When Bi2SeCl [R-3m] is calculated with DFT (r2SCAN), the (S²σ)_max for hole doping along the highest-PF axis (CRTA, τ = 10 fs, T = 300 K) is 19.9 μW/(cm K²), the electron m*<sub>cond</sub> at n = 10²⁰ cm⁻³ and 300 K is 0.56 m0, the hole conductivity effective mass m*<sub>c</sub> (p = 10²⁰ cm⁻³, T = 300 K) is 0.39 m0, the two-signed S(300 K) is -22 μV K⁻¹ and the n-type Fermi surface complexity factor N<sub>v</sub>*K* at 10²⁰ cm⁻³ and 300 K is 6.2.